Calculated properties

Q: What does transition-state theory on r²SCAN+rVV10 give for the reaction O-H* + Mo(cht)(CO)3 → O-Mo(CO)3(cht·H)* (Mo(cht)(CO)3 = tricarbonyl(cycloheptatriene)molybdenum) at a full inhibitor layer of butylphosphonic acid (bound by BuPO3H2 + OH* → PC4H10O3* + H2O; 3.4 per nm²), less one molecule per cell, on amorphous SiO2 with 4.1 OH per nm² (1.45 nm² cell, gas at 10 Pa) (remark: not checked against measurements; one patch of a glass that a learned potential made; the product can fall back, so it assumes a further step that takes 1 s; the slab has a lower form; with estimated vibrations)?
A: The common logarithm of the net per-site reaction rate in s⁻¹ at 150 °C, competition from other reactions ignored is -21.1, the common logarithm of the net per-site reaction rate in s⁻¹ at 250 °C, competition from other reactions ignored is -19.8 and the common logarithm of the net per-site reaction rate in s⁻¹ at 350 °C, competition from other reactions ignored is -18.9.

Task: estimate the transition-state theory on ωB97M-V//r²SCAN+rVV10 result for the reaction HfCl4 → HfCl3* + Cl* (opening one of the surface's Si-N bonds) on amorphous Si3N4 slab terminated by F (4.3 per nm²) and NH (4.3 per nm²) (at a gas pressure of 10 Pa, in a 1.16 nm² simulation cell) (remark: r2SCAN+rVV10 missed its lab check on sticking probabilities; its edge-sharing tetrahedra may be unusually reactive; one patch of a glass that a learned potential made; the product can fall back, so it assumes a further step that takes 1 s; the saddle covers only part of the step; the slab has a lower form; with estimated vibrations).
Answer: common logarithm of the net per-site reaction rate in s⁻¹ at 150 °C, competition from other reactions ignored -8.0, common logarithm of the net per-site reaction rate in s⁻¹ at 250 °C, competition from other reactions ignored -9.2, common logarithm of the net per-site reaction rate in s⁻¹ at 350 °C, competition from other reactions ignored -9.9 and common logarithm of the net per-site reaction rate in s⁻¹ at 450 °C, competition from other reactions ignored -10.5